First-principles data

harmonic transition-state theory on rev-vdW-DF2 gives the surface reaction CO2_ads → CO_ads + O_ads on Mo(110) with 6.2 × 10¹⁴ cm⁻² of preadsorbed O (in-plane cell area 1.12 nm²) (remark: this method missed its lab check on clean surfaces' barriers; the layer rearranges into a higher form than its reference, and a lower one may exist) a log10 of the forward rate constant in s⁻¹ at 200 °C of 10.8, a log10 of the forward rate constant in s⁻¹ at 300 °C of 11.3, a log10 of the forward rate constant in s⁻¹ at 400 °C of 11.6 and a log10 of the site-normalized backward rate constant in s⁻¹ at unit coverages, 300 °C of -3.0.
harmonic transition-state theory on RPBE//rev-vdW-DF2 gives the decomposition of an adsorbed EtCp ligand to adsorbed cyclo[C(CHCH3)CHCHCHCH] and adsorbed H on Ru(0001) a log10 of the forward rate constant in s⁻¹ at 200 °C of 11.3, a log10 of the forward rate constant in s⁻¹ at 300 °C of 11.6, a log10 of the forward rate constant in s⁻¹ at 400 °C of 11.8 and a log10 of the site-normalized backward rate constant in s⁻¹ at unit coverages, 300 °C of 6.9.
harmonic transition-state theory on optB88-vdW//rev-vdW-DF2 gives the reaction CH2CH(CH2)O* → CH2CHCH2* + O* on Rh(211) (remark: the same calculation in rev-vdW-DF2 missed its lab check on barriers) a log10 of the forward rate constant in s⁻¹ at 200 °C of 10.0, a log10 of the forward rate constant in s⁻¹ at 300 °C of 10.6, a log10 of the forward rate constant in s⁻¹ at 400 °C of 11.0 and a log10 of the site-normalized backward rate constant in s⁻¹ at unit coverages, 300 °C of -3.5.
harmonic transition-state theory on optB88-vdW//rev-vdW-DF2 gives the loss of one H atom from adsorbed CH3CH2OH to the Ir(111) surface, leaving CH3CHOH* and H* (remark: the same calculation in rev-vdW-DF2 missed its lab check on barriers) a log10 of the forward rate constant in s⁻¹ at 200 °C of 6.7, a log10 of the forward rate constant in s⁻¹ at 300 °C of 7.9, a log10 of the forward rate constant in s⁻¹ at 400 °C of 8.7, a log10 of the site-normalized backward rate constant in s⁻¹ at unit coverages, 300 °C of 6.3 and a log10 of the reaction probability per incident gas molecule at 300 °C of -1.9.
harmonic transition-state theory on rev-vdW-DF2 gives the reaction (Cp)* → cyclo[CCHCHCHCH]* + H* on Si-terminated CoSi2(111) precovered with 16.1 Si per nm² (in-plane cell area 1.12 nm²) (remark: this method missed its lab check on clean surfaces' barriers; the barrier may be too high, as the path starts above the reactants' lowest state) a log10 of the forward rate constant in s⁻¹ at 200 °C of -0.8, a log10 of the forward rate constant in s⁻¹ at 300 °C of 1.8, a log10 of the forward rate constant in s⁻¹ at 400 °C of 3.6 and a log10 of the site-normalized backward rate constant in s⁻¹ at unit coverages, 300 °C of 3.1.
harmonic transition-state theory on r²SCAN+rVV10//rev-vdW-DF2 predicts that Al(N(CH3)2)Cl2(ad) dissociation to AlCl2(ad) + N(CH3)2(ad) over RuAl(100) (Al termination) (remark: the same calculation in rev-vdW-DF2 missed its lab check on barriers) has a log10 of the forward rate constant in s⁻¹ at 200 °C of -1.7, a log10 of the forward rate constant in s⁻¹ at 300 °C of 1.0, a log10 of the forward rate constant in s⁻¹ at 400 °C of 2.9, a log10 of the site-normalized backward rate constant in s⁻¹ at unit coverages, 300 °C of 11.9 and a log10 of the reaction probability per incident gas molecule at 300 °C of 0.0.
harmonic transition-state theory on rev-vdW-DF2 predicts that the reaction SiF* → F* + Si* on Si-terminated hexagonal MoSi2(10-11) (remark: this method missed its lab check on barriers) has a log10 of the forward rate constant in s⁻¹ at 200 °C of 1.8, a log10 of the forward rate constant in s⁻¹ at 300 °C of 3.7, a log10 of the forward rate constant in s⁻¹ at 400 °C of 5.0 and a log10 of the site-normalized backward rate constant in s⁻¹ at unit coverages, 300 °C of 4.6.
harmonic transition-state theory on optB88-vdW//rev-vdW-DF2 predicts that the dissociation of adsorbed CHCHCH into adsorbed CHCHC and H on the Hf/N-terminated HfN(100) surface (remark: the same calculation in rev-vdW-DF2 missed its lab check on barriers; the program warned about an electronic state; a much lower path may exist) has a log10 of the forward rate constant in s⁻¹ at 200 °C of -3.4, a log10 of the forward rate constant in s⁻¹ at 300 °C of -0.6, a log10 of the forward rate constant in s⁻¹ at 400 °C of 1.5 and a log10 of the site-normalized backward rate constant in s⁻¹ at unit coverages, 300 °C of 4.0.
harmonic transition-state theory on RPBE//rev-vdW-DF2 gives the reaction Co(Cp)* → Co* + (Cp)* on Co(0001) (remark: the saddle has no imaginary mode on a rigid slab) a log10 of the forward rate constant in s⁻¹ at 200 °C of -0.3, a log10 of the forward rate constant in s⁻¹ at 300 °C of 1.8, a log10 of the forward rate constant in s⁻¹ at 400 °C of 3.3 and a log10 of the site-normalized backward rate constant in s⁻¹ at unit coverages, 300 °C of 8.1.
harmonic transition-state theory on r²SCAN+rVV10//rev-vdW-DF2 gives the reaction AlHCl* → AlH* + Cl* on Al/Ni-terminated NiAl(110) (remark: the same calculation in rev-vdW-DF2 missed its lab check on barriers; the saddle has no imaginary mode on a rigid slab) a log10 of the forward rate constant in s⁻¹ at 200 °C of 5.0, a log10 of the forward rate constant in s⁻¹ at 300 °C of 6.3, a log10 of the forward rate constant in s⁻¹ at 400 °C of 7.2 and a log10 of the site-normalized backward rate constant in s⁻¹ at unit coverages, 300 °C of 12.0.